Relaxed structures from a DFT study of interstitial H at the Si core of the 30° Shockley partial in SiC (F-43m)

They can include metastable forms and reference structures, such as a clean host or a free molecule. Learned potentials proposed many of the starting structures, and made any amorphous part.

The defect in the dipole's cell (C288HSi288, charge +3), relaxed in r2SCAN:
577
Lattice="16.4965 -15.1155 0.7512 15.6266 15.1155 -0.6638 0 0 12.3218" pbc="T T T"
C 9.609 7.228 -0.266
Si 20.332 5.361 -0.163
C 20.321 7.231 -0.171
Si 11.406 7.851 -0.185
Si 22.091 7.865 -0.23
C 11.421 9.757 -0.167
C 16.851 2.2 -0.05
Si 13.27 2.826 -0.088
Si 18.604 2.841 -0.074
C 13.223 4.712 -0.138
C 18.571 4.719 -0.121
Si 15.001 5.34 -0.118
C 14.987 7.226 -0.13
Si 16.766 7.854 -0.127
C 16.772 9.739 -0.104
Si 13.223 10.371 -0.109
Si 18.55 10.366 -0.124
C 18.569 12.249 -0.074
Si 11.667 0.301 0.043
Si 16.926 0.317 0.034
C 13.264 12.268 -0.047
Si 15.072 12.9 -0.026
C 9.975 -0.362 0.116
Si 9.988 -2.25 0.229
C 22.513 -5.335 0.323
C 24.304 -2.76 0.325
Si 8.253 -4.812 0.364
Si 24.302 -4.712 0.405
C 8.274 -2.994 0.359
C 6.464 -5.391 0.45
Si 4.708 -2.232 0.545
Si 26.156 -2.166 0.654
C 4.734 -0.337 0.655
Si 3.049 0.32 0.738
C 31.671 -0.318 0.828
C 26.282 -0.274 0.913
Si 29.927 0.329 0.879
C 3.236 2.212 0.91
Si 5.06 2.818 0.973
Si 26.524 2.916 1.132
C 5.098 4.714 1.059
C 26.543 4.773 1.164
Si 6.905 5.311 1.193
Si 8.711 7.857 1.248
C 7.368 -0.501 1.257
C 8.785 2.145 1.318
C 24.744 2.357 1.253
C 10.526 4.7 1.332
Si 22.988 5.404 1.292
C 22.984 7.26 1.294
Si 23.062 -2.043 1.422
Si 10.565 2.806 1.387
Si 21.25 2.868 1.416
C 15.903 4.714 1.431
C 21.233 4.738 1.37
Si 12.313 5.332 1.384
Si 17.673 5.346 1.42
C 12.304 7.228 1.367
C 17.657 7.227 1.409
Si 14.093 7.852 1.407
Si 19.43 7.858 1.381
C 14.105 9.746 1.43
C 19.43 9.734 1.399
Si 15.895 10.372 1.445
C 23.055 -0.248 1.479
C 14.181 2.197 1.477
C 19.51 2.211 1.473
Si 15.946 2.83 1.479
C 15.933 12.263 1.502
Si 17.724 12.897 1.492
C 12.526 -0.324 1.622
C 17.838 -0.316 1.592
Si 9.001 0.268 1.571
Si 14.277 0.313 1.587
Si 19.575 0.333 1.566
Si 24.725 0.547 1.571
C 14.397 -12.897 1.68
Si 16.191 -12.266 1.664
C 16.23 -10.379 1.727
Si 18.02 -9.754 1.741
Si 16.216 -4.718 1.741
C 16.168 -2.833 1.691
C 21.483 -2.828 1.741
Si 12.607 -2.207 1.707
Si 17.924 -2.2 1.69
Si 12.695 -9.725 1.775
C 12.69 -7.852 1.794
C 18.031 -7.862 1.765
Si 14.466 -7.226 1.764
Si 19.817 -7.245 1.803
C 14.445 -5.345 1.752
C 19.809 -5.346 1.786
Si 10.888 -4.729 1.815
Si 21.592 -4.738 1.833
C 10.855 -2.851 1.78
Si 7.359 -2.302 1.839
C 23.416 -7.887 1.924
Si 9.136 -7.238 1.895
C 9.125 -5.376 1.907
C 25.222 -5.328 1.978
Si 5.576 -4.76 2.007
C 5.59 -2.891 2.035
Si 27.033 -4.731 2.116
Si 5.797 0.274 2.112
C 27.064 -2.823 2.192
Si 28.899 -2.212 2.254
C 2.187 -0.324 2.269
Si 0.446 0.32 2.315
C 29.029 -0.317 2.395
Si 27.313 0.34 2.482
C 5.988 2.153 2.504
H 24.351 -2.45 2.636
C 27.377 2.231 2.632
Si 25.663 5.4 2.729
Si 7.817 2.74 2.782
Si 23.885 2.965 2.828
C 7.813 4.662 2.769
C 23.878 4.805 2.816
Si 9.608 5.311 2.846
C 9.61 7.224 2.816
C 22.164 2.231 2.95
C 13.219 4.709 2.942
Si 20.336 5.363 2.918
C 20.323 7.236 2.91
Si 11.406 7.847 2.895
Si 22.093 7.875 2.853
C 11.424 9.751 2.915
C 11.483 2.184 2.969
C 16.856 2.201 3.032
Si 13.263 2.82 2.995
Si 18.609 2.842 3.009
C 18.574 4.72 2.961
Si 14.999 5.339 2.963
C 14.986 7.227 2.95
Si 16.767 7.856 2.954
C 16.776 9.744 2.976
Si 13.224 10.37 2.974
Si 18.559 10.371 2.956
C 13.266 12.267 3.04
C 18.599 12.262 3.004
C 15.194 -0.318 3.135
C 20.486 -0.305 3.132
Si 11.583 0.303 3.135
Si 16.939 0.318 3.12
Si 22.203 0.352 3.07
Si 15.07 12.899 3.057
C 17.058 -12.901 3.193
Si 13.538 -12.254 3.242
Si 18.86 -12.274 3.208
C 13.511 -2.838 3.247
Si 15.267 -2.202 3.22
C 9.791 -0.342 3.216
C 13.568 -10.371 3.297
C 18.906 -10.382 3.281
Si 20.703 -9.767 3.34
Si 15.352 -9.743 3.277
C 15.355 -7.857 3.3
Si 11.805 -7.226 3.347
Si 17.136 -7.233 3.302
C 11.787 -5.354 3.34
C 17.121 -5.344 3.289
Si 13.552 -4.718 3.294
Si 18.898 -4.722 3.31
C 18.852 -2.83 3.253
Si 9.943 -2.217 3.313
Si 20.607 -2.184 3.28
C 10.033 -7.86 3.407
C 20.722 -7.864 3.358
Si 22.517 -7.252 3.437
C 22.532 -5.325 3.406
C 6.456 -5.372 3.534
Si 24.351 -4.757 3.523
Si 8.218 -4.73 3.451
C 8.179 -2.816 3.451
Si 4.769 -2.241 3.621
C 24.506 -2.856 3.656
C 4.945 -0.348 3.712
Si 26.294 -2.204 3.801
Si 3.147 0.305 3.802
C 31.661 -0.32 3.918
C 26.433 -0.318 4.019
Si 29.927 0.326 3.968
Si 24.787 0.525 3.961
C 3.259 2.199 3.984
Si 5.074 2.807 4.046
C 5.104 4.708 4.132
Si 26.548 2.918 4.208
C 26.554 4.776 4.244
C 24.789 2.338 4.338
Si 6.906 5.309 4.27
Si 8.718 7.841 4.342
C 8.75 2.126 4.418
C 10.518 4.69 4.416
C 21.236 4.736 4.45
Si 22.991 5.402 4.373
C 12.302 7.223 4.449
C 22.985 7.259 4.377
Si 10.551 2.792 4.474
Si 21.258 2.865 4.488
C 15.903 4.714 4.51
Si 12.309 5.326 4.466
Si 17.672 5.347 4.5
C 17.656 7.227 4.49
Si 14.092 7.85 4.488
Si 19.429 7.857 4.462
C 14.106 9.744 4.512
C 19.427 9.732 4.483
Si 15.896 10.371 4.526
C 23.217 -0.282 4.62
Si 14.281 0.313 4.649
C 14.182 2.197 4.554
C 19.516 2.21 4.555
Si 15.946 2.831 4.557
C 15.936 12.263 4.581
Si 17.727 12.898 4.566
Si 16.189 -12.264 4.745
C 12.533 -0.326 4.669
C 17.848 -0.314 4.682
Si 19.589 0.332 4.657
C 14.398 -12.897 4.761
C 16.231 -10.376 4.807
Si 18.02 -9.749 4.821
C 18.034 -7.857 4.845
Si 14.469 -7.224 4.846
C 14.448 -5.342 4.835
Si 16.219 -4.716 4.822
C 10.856 -2.855 4.835
C 16.174 -2.83 4.774
C 21.587 -2.809 4.839
Si 12.608 -2.209 4.774
Si 17.935 -2.2 4.773
Si 8.928 0.261 4.823
Si 12.701 -9.723 4.855
C 12.694 -7.849 4.877
Si 19.822 -7.238 4.884
C 19.819 -5.339 4.865
Si 10.889 -4.732 4.881
Si 21.605 -4.715 4.916
Si 23.369 -2.155 4.931
C 23.418 -7.89 5.004
Si 9.137 -7.24 4.955
C 9.126 -5.38 4.953
C 25.239 -5.367 5.085
Si 5.573 -4.765 5.101
C 5.576 -2.9 5.149
Si 7.336 -2.295 5.101
Si 27.047 -4.755 5.212
C 27.125 -2.853 5.317
C 2.2 -0.321 5.318
Si 28.924 -2.217 5.361
Si 0.454 0.319 5.377
Si 5.72 0.291 5.366
C 29.031 -0.317 5.499
Si 27.312 0.353 5.548
C 5.955 2.178 5.603
C 7.34 -0.489 5.681
C 27.392 2.235 5.714
Si 25.665 5.404 5.803
Si 7.797 2.754 5.873
Si 23.894 2.93 5.876
C 7.808 4.669 5.852
C 23.89 4.779 5.893
Si 9.607 5.308 5.931
C 9.614 7.215 5.904
Si 22.091 7.865 5.934
C 11.499 2.186 6.048
C 22.171 2.238 6.026
C 13.222 4.712 6.023
C 18.572 4.719 6.04
Si 15 5.34 6.043
Si 20.334 5.359 5.996
C 14.986 7.227 6.032
C 20.321 7.23 5.99
Si 11.41 7.84 5.983
Si 16.765 7.855 6.034
C 11.431 9.74 6.007
Si 18.549 10.366 6.038
Si 22.259 0.374 6.115
C 16.853 2.201 6.111
Si 13.268 2.826 6.073
Si 18.607 2.841 6.086
C 16.771 9.74 6.058
Si 13.23 10.365 6.06
C 18.569 12.25 6.088
C 13.284 12.262 6.135
Si 15.082 12.898 6.146
C 15.178 -0.316 6.215
C 20.535 -0.304 6.212
Si 11.665 0.301 6.203
Si 16.933 0.318 6.199
C 17.062 -12.901 6.269
Si 13.548 -12.251 6.323
Si 18.864 -12.274 6.284
C 13.501 -2.833 6.327
C 18.868 -2.825 6.33
Si 15.262 -2.201 6.299
Si 20.638 -2.195 6.344
C 9.974 -0.362 6.276
C 13.572 -10.369 6.378
C 18.907 -10.382 6.357
Si 20.705 -9.77 6.416
Si 15.355 -9.741 6.358
C 15.359 -7.856 6.38
C 20.723 -7.868 6.437
Si 11.801 -7.222 6.427
Si 17.139 -7.231 6.382
C 11.778 -5.347 6.421
C 17.126 -5.341 6.369
Si 13.547 -4.715 6.374
Si 18.904 -4.718 6.387
Si 9.987 -2.25 6.389
C 10.026 -7.849 6.487
Si 22.516 -7.253 6.517
C 22.524 -5.334 6.485
Si 8.253 -4.811 6.526
C 8.273 -2.994 6.52
C 24.336 -2.769 6.524
C 6.464 -5.392 6.614
Si 24.32 -4.711 6.57
Si 4.708 -2.232 6.707
Si 26.175 -2.21 6.804
C 4.734 -0.336 6.818
Si 3.049 0.32 6.902
C 26.329 -0.302 7.029
C 31.68 -0.319 7.003
Si 29.938 0.327 7.047
C 3.236 2.212 7.072
Si 5.059 2.818 7.135
C 5.098 4.713 7.22
Si 26.559 2.918 7.275
C 26.55 4.771 7.32
C 7.367 -0.501 7.418
Si 24.773 0.522 7.358
C 24.783 2.313 7.417
Si 6.904 5.311 7.354
Si 22.993 5.392 7.448
Si 8.711 7.855 7.413
C 8.785 2.144 7.48
Si 10.565 2.805 7.549
C 10.526 4.697 7.497
C 21.236 4.736 7.528
Si 12.314 5.33 7.549
C 12.306 7.223 7.535
C 22.987 7.251 7.458
Si 19.429 7.858 7.54
C 14.179 2.197 7.636
C 19.516 2.21 7.63
Si 15.944 2.831 7.637
Si 21.254 2.867 7.563
C 15.901 4.714 7.591
Si 17.671 5.348 7.579
C 17.656 7.228 7.569
Si 14.094 7.849 7.571
C 14.108 9.742 7.598
C 19.43 9.735 7.559
Si 15.897 10.37 7.61
Si 9 0.268 7.732
Si 14.275 0.313 7.745
Si 19.599 0.332 7.724
C 15.938 12.261 7.672
Si 17.726 12.897 7.657
C 14.403 -12.897 7.845
Si 16.195 -12.266 7.827
C 16.175 -2.829 7.849
Si 17.939 -2.199 7.844
C 12.524 -0.324 7.781
C 17.855 -0.313 7.751
C 23.21 -0.282 7.753
C 16.233 -10.377 7.888
Si 18.022 -9.752 7.902
Si 12.702 -9.724 7.932
C 18.034 -7.859 7.926
Si 14.469 -7.224 7.924
C 14.448 -5.343 7.913
C 19.816 -5.34 7.945
Si 16.219 -4.716 7.899
C 10.854 -2.851 7.941
C 21.577 -2.811 7.927
Si 12.606 -2.207 7.866
C 12.693 -7.851 7.954
Si 19.821 -7.24 7.963
Si 10.887 -4.73 7.975
Si 21.6 -4.718 7.994
Si 7.359 -2.302 8
Si 23.362 -2.186 7.979
C 23.416 -7.888 8.086
Si 9.137 -7.241 8.054
C 9.125 -5.378 8.068
C 25.222 -5.338 8.143
Si 5.576 -4.76 8.168
C 5.589 -2.891 8.197
Si 27.029 -4.741 8.28
Si 5.798 0.274 8.273
C 27.061 -2.83 8.352
Si 28.888 -2.218 8.421
C 2.188 -0.324 8.436
Si 0.447 0.319 8.482
C 28.995 -0.315 8.56
Si 27.284 0.369 8.627
C 5.989 2.154 8.665
C 27.379 2.242 8.794
Si 7.817 2.74 8.943
C 7.813 4.662 8.931
Si 25.668 5.394 8.885
Si 23.869 2.932 8.979
C 23.89 4.774 8.972
Si 9.607 5.312 9.009
C 9.609 7.226 8.979
Si 22.092 7.874 9.011
C 11.483 2.183 9.131
C 22.153 2.241 9.108
C 13.22 4.707 9.105
C 18.572 4.722 9.118
Si 15 5.338 9.124
Si 20.333 5.365 9.073
C 14.988 7.225 9.113
C 20.322 7.237 9.068
Si 11.405 7.849 9.06
Si 16.768 7.855 9.115
C 16.778 9.742 9.138
C 11.418 9.755 9.081
Si 13.22 10.369 9.137
Si 18.56 10.371 9.118
Si 22.225 0.382 9.223
C 16.853 2.202 9.187
Si 13.263 2.819 9.156
Si 18.604 2.844 9.161
C 13.254 12.267 9.204
C 18.602 12.261 9.167
Si 15.062 12.898 9.221
C 15.19 -0.318 9.289
C 20.513 -0.303 9.29
Si 11.582 0.302 9.296
Si 16.935 0.319 9.271
C 17.059 -12.901 9.357
Si 18.86 -12.274 9.371
Si 13.547 -12.249 9.403
C 18.905 -10.382 9.443
Si 15.354 -9.741 9.438
C 17.121 -5.342 9.449
C 13.509 -2.839 9.405
C 18.855 -2.826 9.408
Si 15.264 -2.203 9.374
Si 20.619 -2.193 9.414
C 9.79 -0.343 9.377
C 13.568 -10.369 9.459
Si 20.702 -9.767 9.5
C 15.356 -7.856 9.461
C 20.72 -7.866 9.519
Si 11.804 -7.229 9.507
Si 17.137 -7.232 9.462
C 11.785 -5.356 9.5
Si 13.551 -4.719 9.453
Si 18.898 -4.72 9.465
Si 9.943 -2.217 9.474
C 10.032 -7.867 9.566
Si 22.513 -7.252 9.597
C 22.518 -5.333 9.566
Si 8.218 -4.731 9.612
Si 24.312 -4.711 9.643
C 8.179 -2.817 9.612
C 24.322 -2.77 9.58
C 6.456 -5.373 9.693
Si 4.77 -2.241 9.783
Si 26.154 -2.207 9.875
C 4.947 -0.348 9.874
Si 3.149 0.305 9.964
C 26.293 -0.294 10.105
C 31.642 -0.319 10.079
Si 29.904 0.329 10.128
C 3.26 2.199 10.146
Si 5.075 2.808 10.208
C 5.104 4.708 10.293
Si 26.55 2.92 10.369
C 26.546 4.772 10.406
Si 6.906 5.31 10.431
Si 24.75 0.531 10.51
C 24.77 2.32 10.509
Si 22.988 5.398 10.53
C 22.985 7.255 10.53
Si 8.708 7.859 10.492
C 8.751 2.126 10.579
Si 10.551 2.793 10.636
Si 21.239 2.879 10.646
C 10.518 4.692 10.577
C 21.23 4.743 10.605
Si 12.31 5.327 10.628
C 12.302 7.224 10.611
Si 14.093 7.85 10.649
Si 19.429 7.856 10.622
C 19.429 9.731 10.644
C 14.182 2.196 10.715
C 19.504 2.214 10.707
Si 15.946 2.83 10.717
C 15.903 4.713 10.671
Si 17.672 5.346 10.66
C 17.657 7.226 10.651
C 14.105 9.743 10.672
Si 15.896 10.37 10.686
C 15.934 12.262 10.74
Si 17.726 12.898 10.726
C 12.532 -0.327 10.829
C 17.833 -0.315 10.827
C 23.17 -0.271 10.815
Si 14.279 0.311 10.807
Si 19.568 0.337 10.798
C 14.391 -12.896 10.926
Si 16.187 -12.264 10.907
C 16.163 -2.833 10.929
Si 12.607 -2.211 10.934
Si 17.917 -2.2 10.917
C 16.228 -10.377 10.969
Si 18.018 -9.751 10.982
Si 12.699 -9.724 11.017
C 12.69 -7.852 11.037
C 18.03 -7.859 11.007
Si 14.466 -7.226 11.006
Si 19.818 -7.241 11.044
C 14.445 -5.345 10.996
C 19.81 -5.341 11.026
Si 10.888 -4.734 11.042
Si 16.215 -4.718 10.981
C 10.855 -2.857 10.996
C 21.553 -2.809 11.002
Si 23.328 -2.166 11
Si 8.929 0.261 10.984
Si 9.137 -7.243 11.115
C 9.126 -5.382 11.113
Si 21.591 -4.722 11.073
C 23.415 -7.888 11.164
C 25.214 -5.33 11.223
Si 5.574 -4.765 11.26
C 5.578 -2.9 11.309
Si 7.337 -2.295 11.262
Si 27.021 -4.731 11.361
C 27.04 -2.816 11.435
Si 28.875 -2.213 11.502
C 2.197 -0.321 11.476
Si 0.45 0.32 11.534
Si 5.722 0.291 11.526
C 28.974 -0.312 11.645
Si 27.255 0.373 11.749
C 7.341 -0.489 11.842
C 5.956 2.178 11.764
C 27.37 2.244 11.881
Si 7.798 2.755 12.034
C 7.808 4.671 12.012
C 23.878 4.79 12.049
Si 25.658 5.403 11.97
Si 23.863 2.944 12.076
Si 9.606 5.315 12.089
C 11.5 2.185 12.209
C 22.138 2.255 12.177
C 20.471 -0.294 12.349
Si 22.178 0.403 12.272
C 17.061 -12.902 12.429
Si 18.863 -12.275 12.444
C 15.174 -0.318 12.374
Si 13.538 -12.25 12.488
C 13.566 -10.37 12.54
C 18.906 -10.383 12.518
Si 15.351 -9.743 12.519
C 15.354 -7.859 12.542
Si 17.135 -7.235 12.543
C 17.118 -5.346 12.53
Si 13.546 -4.717 12.535
Si 18.892 -4.726 12.547
C 13.499 -2.834 12.488
C 18.823 -2.833 12.481
Si 15.258 -2.202 12.459
Si 20.553 -2.18 12.459
Si 20.704 -9.772 12.577
C 20.72 -7.869 12.598
C 10.023 -7.849 12.648
Si 11.799 -7.223 12.589
C 11.776 -5.348 12.582
Si 22.513 -7.257 12.676
